First-principles data

(0001) facet of LaF<sub>3</sub>, top La atom (originally bonded to 9 F) carrying 1 Br (the surface has 1 F fewer), 1.33 nm² cell by r2SCAN+rVV10 => Bader charge of the La atom 2.36 e, displacement of the La atom toward the vacuum 0.01 Å, length of the shortest bond between La and a surface atom 2.42 Å, CN of La to the surface (remaining bonds, excluding ligands) 8
pristine (0001) facet of h-La<sub>2</sub>O<sub>3</sub>, top La atom (originally bonded to 6 O) carrying 1 HCOO (the surface has 1 H on its O atoms), 1.20 nm² cell by r2SCAN+rVV10 => Bader charge of the La atom 2.11 e, summed ligand Bader charge -0.83 e, displacement of the La atom toward the vacuum 0.07 Å, length of the shortest bond between La and a surface atom 2.32 Å, CN of La to the surface (remaining bonds, excluding ligands) 6
(10-10) facet of LaCl<sub>3</sub>, top La atom (originally bonded to 8 Cl) carrying 1 TMEDA (TMEDA = tetramethylethylenediamine), 1.96 nm² cell by r2SCAN+rVV10 (remark: a state may be metastable) => Bader charge of the La atom 2.15 e, summed ligand Bader charge 0.11 e, displacement of the La atom toward the vacuum 0.43 Å, length of the shortest bond between La and a surface atom 2.89 Å, CN of La to the surface (remaining bonds, excluding ligands) 7
substitutional La on the Mo site in the Mo(110)/amorphous SiO<sub>2</sub>/Mo(110) stack with 1.8 extra O atoms per nm², 1.6 Å from the electrode's outer plane at interface 1, at a site bonded to 6 Mo + 2 O, 8.9×10¹³ per cm² by HSE06 hybrid DFT (remark: one site in one model; the defect moves or rebonds away from this site) => Bader charge of the La atom 1.81 e